Compound & Symmetry & Theory & Result \\
\hline
Sc$_{4}$GeSe$_{2}$ & Cmcm & r2SCAN & EFG tensor eigenvalue V$_{zz}$ for Ge 8.32 ×10²¹ V/m²; η$_{Q}$(Ge) 0.66; size of the Ge NMR quadrupolar coupling C$_{Q}$ 39.5 MHz; highest-frequency Ge NQR line 6.33 MHz; EFG tensor eigenvalue V$_{zz}$ for Se -2.66 ×10²¹ V/m²; η$_{Q}$(Se) 0.18 \\
La$_{2}$CdSi$_{2}$ & P4/mbm & r2SCAN & EFG tensor eigenvalue V$_{zz}$ for La 8.61 ×10²¹ V/m²; η$_{Q}$(La) 0.52; size of the La NMR quadrupolar coupling C$_{Q}$ 42.9 MHz; highest-frequency La NQR line 8.93 MHz; EFG tensor eigenvalue V$_{zz}$ for Cd -2.16 ×10²¹ V/m²; η$_{Q}$(Cd) 0.00 \\
CsRhTe$_{2}$ & R$\bar{3}$m & r2SCAN+rVV10 & EFG tensor eigenvalue V$_{zz}$ for Te -10.2 ×10²¹ V/m²; η$_{Q}$(Te) 0.00 \\
PtAu$_{2}$Sn$_{2}$Sb$_{2}$ & C2/m & r2SCAN & EFG tensor eigenvalue V$_{zz}$ for Sn 18.3 ×10²¹ V/m²; η$_{Q}$(Sn) 0.04; EFG tensor eigenvalue V$_{zz}$ for Sb 8.54 ×10²¹ V/m²; η$_{Q}$(Sb) 0.15; size of the Sb NMR quadrupolar coupling C$_{Q}$ 112 MHz; highest-frequency Sb NQR line 33.5 MHz \\
Ra$_{2}$EuBiO$_{6}$ & R$\bar{3}$ & r2SCAN & EFG tensor eigenvalue V$_{zz}$ for O 8.31 ×10²¹ V/m²; η$_{Q}$(O) 0.03; size of the O NMR quadrupolar coupling C$_{Q}$ 5.14 MHz; highest-frequency O NQR line 1.54 MHz \\
BaMgZn$_{2}$Al$_{2}$ & P$\bar{3}$m1 & r2SCAN & EFG tensor eigenvalue V$_{zz}$ for Ba -4.07 ×10²¹ V/m²; η$_{Q}$(Ba) 0.00; size of the Ba NMR quadrupolar coupling C$_{Q}$ 23.2 MHz; highest-frequency Ba NQR line 11.6 MHz; EFG tensor eigenvalue V$_{zz}$ for Mg -0.02 ×10²¹ V/m²; EFG tensor eigenvalue V$_{zz}$ for Zn 4.07 ×10²¹ V/m² \\
Ca$_{2}$NiAuN & P4/mmm & r2SCAN & EFG tensor eigenvalue V$_{zz}$ for Ca -5.49 ×10²¹ V/m²; η$_{Q}$(Ca) 0.10; size of the Ca NMR quadrupolar coupling C$_{Q}$ 5.42 MHz; highest-frequency Ca NQR line 1.16 MHz; EFG tensor eigenvalue V$_{zz}$ for Ni -2.21 ×10²¹ V/m²; η$_{Q}$(Ni) 0.00 \\
La$_{2}$TiCo$_{16}$ & R3m & r2SCAN & EFG tensor eigenvalue V$_{zz}$ for Ti 4.07 ×10²¹ V/m²; η$_{Q}$(Ti) 0.00; size of the Ti NMR quadrupolar coupling C$_{Q}$ 24.3 MHz; highest-frequency Ti NQR line 5.21 MHz \\
Cr$_{5}$B$_{2}$P & I4/mcm & r2SCAN & EFG tensor eigenvalue V$_{zz}$ for B 0.29 ×10²¹ V/m²; η$_{Q}$(B) 0.31; size of the B NMR quadrupolar coupling C$_{Q}$ 0.284 MHz; highest-frequency B NQR line 0.144 MHz; EFG tensor eigenvalue V$_{zz}$ for P 3.02 ×10²¹ V/m²; η$_{Q}$(P) 0.00 \\
NiRhO$_{2}$ & R$\bar{3}$m & r2SCAN+U & EFG tensor eigenvalue V$_{zz}$ for Ni 1.11 ×10²¹ V/m²; η$_{Q}$(Ni) 0.00; size of the Ni NMR quadrupolar coupling C$_{Q}$ 4.36 MHz; highest-frequency Ni NQR line 2.18 MHz; EFG tensor eigenvalue V$_{zz}$ for Rh -6.26 ×10²¹ V/m²; η$_{Q}$(Rh) 0.00 \\
C$_{20}$H$_{12}$ClFO$_{2}$S & P$\bar{1}$ & r2SCAN+rVV10 & EFG tensor eigenvalue V$_{zz}$ for S -19.7 ×10²¹ V/m²; η$_{Q}$(S) 0.19; size of the S NMR quadrupolar coupling C$_{Q}$ 33.0 MHz; highest-frequency S NQR line 16.6 MHz; EFG tensor eigenvalue V$_{zz}$ for Cl 34.9 ×10²¹ V/m²; η$_{Q}$(Cl) 0.09 \\
La$_{3}$MgCo$_{8}$ & R3m & r2SCAN & EFG tensor eigenvalue V$_{zz}$ for Mg -0.08 ×10²¹ V/m²; η$_{Q}$(Mg) 0.00; size of the Mg NMR quadrupolar coupling C$_{Q}$ 0.407 MHz; highest-frequency Mg NQR line 0.122 MHz \\